Simulation summary

Within HSE06, a neutral H interstitial defect in tetragonal Ga4In2P3As3 (space group P-4m2) (cell size N_atoms = 24) is found to have a calculated E_gap (HOMO-LUMO) of 0.499 eV, a total spin moment per cell of 1 Bohr magnetons and a maximum spin magnetic moment on a single atom of 0.226 Bohr magnetons. Within LDA, monoclinic HgTi2Br4 (space group C2/m) is found to have a calculated E_gap (HOMO-LUMO) of 0.164 eV. Within HSE06, a neutral Cu vacancy in tetragonal CuSr2LiO4 (space group P4/mmm) (cell size N_atoms = 32) is found to have a calculated E_gap (HOMO-LUMO) of 0.681 eV, a total spin moment per cell of 3 Bohr magnetons and a maximum spin magnetic moment on a single atom of 0.615 Bohr magnetons. Within r2SCAN+rVV10, Bi substituting for Hg in HgCN2 (space group P21/c) (1 in 8) is found to have a calculated E_gap (HOMO-LUMO) of 0.000 eV.